rev-vdW-DF2 predicts that Zn2InHgAl2 (P4mm) (remark: doubtful: it includes the strain energy of another functional's geometry) has an energy of mixing from ZnInAl and ZnHgAl in the P4/nmm structure of -3.999 meV/atom.